First-principles data

PBEsol gives hexagonal ReB₂ (P6₃/mmc) a DOS near EF (about ±0.2 eV) of 0.212 states/eV per atom. PBE predicts that Co₂NiAl(100) (I4/mmm) (3.6 Å film) has a DOS near EF (about ±0.2 eV) of 1.039 states/eV per atom, a spin polarization P close to the Fermi level of -51.60 % and a largest single-site spin moment (m_max) of 1.500 μB. r2SCAN predicts that a free-standing 2D crystal of TiSSe (P3m1) (2 layers) has a DOS near EF (about ±0.2 eV) of 0.186 states/eV per atom. r2SCAN+rVV10 predicts that FeTaSe₄ (Cm) has a DOS near EF (about ±0.2 eV) of 0.244 states/eV per atom. PBEsol predicts that a (001) film of MnO (about 11 Å thick, with Cu for the outermost Mn) has a DOS near EF (about ±0.2 eV) of 0.395 states/eV per atom, a spin polarization P close to the Fermi level of 49.27 % and a largest single-site spin moment (m_max) of 4.254 μB. PBE predicts that CaNi₂As₂ (I4/mmm) has a DOS near EF (about ±0.2 eV) of 0.523 states/eV per atom. PBE predicts that VFeCoSi(110) (F4̄3m) (6.0 Å film) has a DOS near EF (about ±0.2 eV) of 0.820 states/eV per atom, a spin polarization P close to the Fermi level of 1.95 % and a largest single-site spin moment (m_max) of 0.664 μB. LDA predicts that La2NiSi3 (P-6m2) has a DOS near EF (about ±0.2 eV) of 0.733 states/eV per atom. r2SCAN gives CsCl-type GdCd(110) (21.0 Å film) (remark: doubtful) a DOS near EF (about ±0.2 eV) of 0.650 states/eV per atom and a spin polarization P close to the Fermi level of 0.93 %. PBEsol predicts that HgLiTe(100) (Pnma) (15.7 Å film) (remark: doubtful: the cells may differ in a second way, such as a distortion that only some of them made, so their differences needn't come from the stated change) has a DOS near EF (about ±0.2 eV) of 0.245 states/eV per atom. PBE predicts that the (10-10) surface of HfN (P63/mmc) (10.8 Å film) has a DOS near EF (about ±0.2 eV) of 0.378 states/eV per atom. PBE+D3(BJ) predicts that α-SnO (P4/nmm) has a DOS near EF (about ±0.2 eV) of 0.037 states/eV per atom. LDA gives a free-standing 2D crystal of TiSnSe₄ (C2/m) (3 layers) a DOS near EF (about ±0.2 eV) of 0.320 states/eV per atom. PBEsol predicts that W₂GeSi₃(010) (Amm2) (9.1 Å film) (remark: doubtful) has a DOS near EF (about ±0.2 eV) of 0.489 states/eV per atom. LDA predicts that CoNiGeSi(001) (P2₁) (4.6 Å film) has a DOS near EF (about ±0.2 eV) of 0.756 states/eV per atom. PBEsol gives V₂C(101̄0) (P3̄m1) (9.9 Å film) a DOS near EF (about ±0.2 eV) of 0.848 states/eV per atom. r2SCAN gives a (0001)-cut slab of Ti₃Pb (about 10 Å thick, with Sn for the outermost Pb) a DOS near EF (about ±0.2 eV) of 0.865 states/eV per atom, a spin polarization P close to the Fermi level of -6.80 % and a largest single-site spin moment (m_max) of 0.891 μB. r2SCAN+rVV10 predicts that a free-standing 2D crystal of 1T-CrTe₂ (2 layers) has a DOS near EF (about ±0.2 eV) of 0.468 states/eV per atom, a spin polarization P close to the Fermi level of 34.08 % and a largest single-site spin moment (m_max) of 2.957 μB. LDA (VWN) predicts that Cu₂As(001) (P4/nmm) (17.8 Å film) has a DOS near EF (about ±0.2 eV) of 0.415 states/eV per atom. PBE predicts that PtNiAl₂(100) (P2₁) (9.5 Å film) has a DOS near EF (about ±0.2 eV) of 0.383 states/eV per atom. rev-vdW-DF2 predicts that WPt(001) (Pmma) (19.9 Å film) has a DOS near EF (about ±0.2 eV) of 0.717 states/eV per atom. PBEsol predicts that SrAu₂As₂ (P4/nmm) has a DOS near EF (about ±0.2 eV) of 0.372 states/eV per atom. PBEsol gives the (11-20) surface of Sb2InP3 (P-6m2) (4.6 Å film) (remark: doubtful) a DOS near EF (about ±0.2 eV) of 0.506 states/eV per atom. PBEsol predicts that a (001)-cut slab of Hf₃C₂N (about 14 Å thick, with Si for the outermost C) has a DOS near EF (about ±0.2 eV) of 0.541 states/eV per atom. LDA (VWN) gives FeCo₃(110) (Pmmm) (8.0 Å film) a DOS near EF (about ±0.2 eV) of 1.144 states/eV per atom, a spin polarization P close to the Fermi level of -52.16 % and a largest single-site spin moment (m_max) of 2.676 μB. PBE gives TaNbC₂(112̄0) (P6̄m2) (6.1 Å film) a DOS near EF (about ±0.2 eV) of 0.439 states/eV per atom. r2SCAN gives the (110) surface of LaIrP (I41md) (7.3 Å film) a DOS near EF (about ±0.2 eV) of 0.440 states/eV per atom. PBEsol gives a (110) film of CoNiAl2 (about 10 Å thick, with Mn for the outermost Al) a DOS near EF (about ±0.2 eV) of 0.669 states/eV per atom, a spin polarization P close to the Fermi level of -6.80 % and a largest single-site spin moment (m_max) of 3.629 μB. PBEsol gives RhCoPt₂(010) (C2/m) (6.7 Å film) a DOS near EF (about ±0.2 eV) of 1.568 states/eV per atom, a spin polarization P close to the Fermi level of -21.39 % and a largest single-site spin moment (m_max) of 2.060 μB. r2SCAN gives hcp Y(101̄0) (P6₃/mmc) (12.5 Å film) a DOS near EF (about ±0.2 eV) of 1.645 states/eV per atom. PBE gives TiNbO₄(100) (I4̄m2) (5.9 Å film) a DOS near EF (about ±0.2 eV) of 0.319 states/eV per atom, a spin polarization P close to the Fermi level of 24.87 % and a largest single-site spin moment (m_max) of 0.306 μB. r2SCAN gives RuIr₅ (C2/m) a DOS near EF (about ±0.2 eV) of 0.784 states/eV per atom.